Simulation summary

crystal, space group, theory, average Y Bader charge [e], average Ni Bader charge [e], average Al Bader charge [e]
Y4Ni4Al, "C2/m, no. 12", DFT-r2SCAN, 1.49, -1.65, 0.64